Hf4GaPb (space group No. 97) / r2SCAN / volume 21.3 Å^3/atom
In5As4Sb (space group Imm2) / PET-OMAD-S (machine-learned potential) / volume 29.4 Å^3/atom
ZrNbN2 (space group No. 123) / TM / volume 11.3 Å^3/atom
Hf2TiInC (space group No. 123) / PBEsol / volume 16.8 Å^3/atom